Formula, Space group, Functional, Result
CuZn2F6, No. 14, r2SCAN meta-GGA, "F rms displacement from equilibrium along a, ⟨u_a²⟩^(1/2), at 298 K 0.106 angstrom; root mean square displacement (RMSD) of F along the crystallographic b axis at 298 K 0.122 angstrom; rms displacement of F along c at 298 K 0.113 angstrom"
Sc3NiSi3, No. 12, r2SCAN meta-GGA, "Si rms displacement from equilibrium along a, ⟨u_a²⟩^(1/2), at 298 K 0.077 angstrom; root mean square displacement (RMSD) of Si along the crystallographic b axis at 298 K 0.069 angstrom; rms displacement of Si along c at 298 K 0.072 angstrom"
CuAlTeSe, No. 24, r2SCAN meta-GGA, "Te rms displacement from equilibrium along a, ⟨u_a²⟩^(1/2), at 298 K 0.100 angstrom; root mean square displacement (RMSD) of Te along the crystallographic b axis at 298 K 0.095 angstrom; rms displacement of Te along c at 298 K 0.098 angstrom; Se rms displacement from equilibrium along a, ⟨u_a²⟩^(1/2), at 298 K 0.098 angstrom; root mean square displacement (RMSD) of Se along the crystallographic b axis at 298 K 0.098 angstrom; rms displacement of Se along c at 298 K 0.100 angstrom"
Ta5Ge3, No. 140, r2SCAN meta-GGA, rms displacement of Ta along c at 298 K 0.064 angstrom; rms displacement of Ta perpendicular to c at 298 K 0.056 angstrom; rms displacement of Ge along c at 298 K 0.077 angstrom; rms displacement of Ge perpendicular to c at 298 K 0.060 angstrom